Simulation summary

* Hf$_2$FeIr$_2$CoGa$_2$ (P$\bar{4}$m2): GGA-PBEsol speed of sound (shear waves, polycrystal) 2.292 km s⁻¹, elastic Debye temperature θ$_D$ 314.9 K
* Lu$_2$SiSe (R$\bar{3}$m): GGA-PBEsol near-Fermi-level density of states (DOS, window half-width ≈ 0.2 eV) 0.251 states/eV per atom, mean Fermi velocity ⟨v$_F$⟩ 5.139 10⁵ m/s, VRH shear modulus G 45.54 GPa, Hill Young's modulus E$_H$ 113.5 GPa, elastic stiffness constant C$_{11}$ 123.7 GPa, elastic stiffness constant C$_{12}$ 43.77 GPa